Simulation summary

We ran r2SCAN on RhSi [No. 198] (B20 structure, [100] uniaxial tensile loading, lateral stresses relaxed to zero) (remark: not checked against measurements) and found that its ε$_{eng}$ at peak tensile stress is 5.4 %. We ran r2SCAN on ZnSe [F-43m] (in tension along [111], other stresses relaxed) (remark: not checked against measurements) and found that its ε$_{eng}$ at peak tensile stress is 13.6 %. When Pd$_2$Al$_3$ [No. 164] (D513, tensile strain along [10$\bar{1}$0], remaining stresses relaxed) is calculated with PBEsol (remark: not checked against measurements), the ε$_{eng}$ at peak tensile stress is 17.5 %. When HfO$_2$ [No. 29] (polar orthorhombic cell, lattice parameters b < c < a, [001] uniaxial tension, remaining stresses fully relaxed) is calculated with r2SCAN (remark: not checked against measurements; the functionals may not fail in the same way), the ε$_{eng}$ at peak tensile stress is 9.1 %. We ran r2SCAN on ZrO$_2$ [No. 137] (tetragonal polymorph, stretched along [100] under uniaxial stress) (remark: not checked against measurements; the functionals may not fail in the same way; in r2SCAN an instability sets in before the peak) and found that its ε$_{eng}$ at peak tensile stress is 35 %. We ran PBEsol on AlP [No. 216] (stretched along [111], otherwise unconstrained) (remark: not checked against measurements) and found that its ε$_{eng}$ at peak tensile stress is 17.5 %. When TiO$_2$ [No. 141] (anatase, [001] tension, other stress components zero) is calculated with RPBE (remark: not checked against measurements; in r2SCAN an instability sets in before the peak), the ε$_{eng}$ at peak tensile stress is 20 %. We ran rev-vdW-DF2 on Sb2Te3 [R-3m] (tetradymite structure, in tension along [2-1-10], other stresses relaxed) (remark: not checked against measurements; in r2SCAN+rVV10 an instability sets in before the peak) and found that its ε$_{eng}$ at peak tensile stress is 22.5 %.